Computed values

Crystal  System  Functional  Remark  Result
Ge at the Ru(0001)/O-terminated α-quartz SiO2(0001) coincidence interface  0.82 nm² of interface per solute atom, surface cell ratio 13:4, relative rotation 13.9°, residual SiO2 strain -0.9% / -0.9%  DFT-r2SCAN  this method missed its lab check; an idealized interface, with no sites tried inside the SiO2; the fracture surfaces are metastable; the bare oxygen-rich face may have a lower form  Rice-Wang embrittlement energy per solute atom, signed negative for embrittlers and positive for cohesion enhancers, solute ending up on the Ru fracture surface -0.57 eV; change in work of separation per area for cleavage that leaves the solute on ruthenium -0.11 J m⁻²
Sb-doped Σ5 (001) twist grain boundary in fcc Cu  Γ = 1/0.64 atoms/nm²  RPBE  only its sign in r2SCAN was checked against measurements  free-surface minus interface segregation energy per solute atom (Rice-Wang, negative = embrittling), with the most stable site on either fracture surface -0.96 eV
Ag at the (11-23)[1-100] symmetric tilt grain boundary in hcp Ru  one solute atom per 0.83 nm²  DFT-PBEsol  only its sign in r2SCAN was checked against measurements  free-surface minus interface segregation energy per solute atom (Rice-Wang, negative = embrittling), with the most stable site on either fracture surface -1.37 eV
Ga impurity at the bcc-Mo Σ11(332)[1-10] STGB  Γ = 1/0.93 atoms/nm²  DFT-PBEsol  only its sign in r2SCAN was checked against measurements  free-surface minus interface segregation energy per solute atom (Rice-Wang, negative = embrittling), with the most stable site on either fracture surface -1.07 eV